DFT results

Compound, System, Functional, Result
initially adsorbate-free Al(110) slab with O added at an areal density of 4.4 nm⁻², "recoil ejection of O from the surface, 10.63 eV O recoil perpendicular to and away from the surface, outermost site, 2 O–Al surface bonds, cell area 0.90 nm², 0 K, one run", r2SCAN molecular dynamics, height gained by the oxygen atom after 4.87 fs 0.54 Å; height gained by the oxygen atom after 10.43 fs 1.07 Å; height gained by the oxygen atom after 16.18 fs 1.51 Å; height gained by the oxygen atom after 25.02 fs 2.03 Å; height gained by the oxygen atom after 35.67 fs 2.56 Å; height gained by the oxygen atom after 48.05 fs 3.07 Å
rearranged form of bare monoclinic HfO2(001), "recoil ejection of O from the surface, kick along the outward normal to the O atom, which has 4 O-Hf bonds to the surface and lies 2.13 Å below the highest atom, 1.06 nm² cell at 0 K, one trajectory after a recoil of 13.89 eV", r2SCAN molecular dynamics, height gained by the oxygen atom after 39.92 fs 3.53 Å; height gained by the oxygen atom after 50.64 fs 4.03 Å; height gained by the oxygen atom after 63.73 fs 4.52 Å; height gained by the oxygen atom after 79.03 fs 5.01 Å